Calculated properties

compound & symmetry & case & method & result \\
\hline
Li7Rh & Fm-3m & shear strain of +3.38% between the [001] and [110] directions & HSE12s & electronic density of states near the Fermi level (within about 0.2 eV) 0.343 states/eV per atom \\
LaNiGa3 & I4mm & -0.75% uniaxial strain along [001] & DFT-r2SCAN & electronic density of states near the Fermi level (within about 0.2 eV) 0.460 states/eV per atom; energy relative to the unstrained structure 0.373 meV atom⁻¹; stress along the uniaxial loading direction (positive for tension) -0.762 GPa \\
Hf2Pd3Au4 & C2/m & - & GAM & electronic density of states near the Fermi level (within about 0.2 eV) 0.361 states/eV per atom \\
Pd2Co3Si5 & P4/mmm & - & mBEEF & electronic density of states near the Fermi level (within about 0.2 eV) 0.674 states/eV per atom \\
Sn3Mg4 & Immm & - & TASK & electronic density of states near the Fermi level (within about 0.2 eV) 0.320 states/eV per atom \\
MoPtGa & Cmmm & +2% uniaxial strain along [100] & DFT (LDA) & electronic density of states near the Fermi level (within about 0.2 eV) 0.638 states/eV per atom \\
Al3Rh2 & P-3m1 & - & DFT-PBEsol & electronic density of states near the Fermi level (within about 0.2 eV) 0.569 states/eV per atom; G_H 57.76 GPa; isotropic Young's modulus in the Voigt–Reuss–Hill (VRH) scheme 154.7 GPa; second-order elastic constant C11 243.7 GPa; second-order elastic constant C12 116.7 GPa; second-order elastic constant C13 108.6 GPa \\
TiY3O6 & R3 & - & DFT-PBEsol & electronic density of states near the Fermi level (within about 0.2 eV) 0.506 states/eV per atom; spin polarization near E_F 99.39 %; highest spin moment of any atom 0.621 μB \\
CrRaS2 & P4/nmm & +4.5% biaxial strain parallel to (001) & TASK & electronic density of states near the Fermi level (within about 0.2 eV) 0.204 states/eV per atom; spin polarization near E_F 100 %; highest spin moment of any atom 3.870 μB \\
GaCu6Sb & Pmm2 & - & r2SCAN+D3(BJ) & electronic density of states near the Fermi level (within about 0.2 eV) 0.259 states/eV per atom \\
PbCo2La2 & R-3m & - & r2SCAN+rVV10 & electronic density of states near the Fermi level (within about 0.2 eV) 1.024 states/eV per atom \\
WTiHf2C4 & C2/m & - & DFT-PBEsol & electronic density of states near the Fermi level (within about 0.2 eV) 0.302 states/eV per atom \\